Simulation summary

Rb3Ta(O2)4 in I-42m, at 300 K; r2SCAN; 90% thermal conductivity accumulation frequency at 100 nm grain size 132 1/cm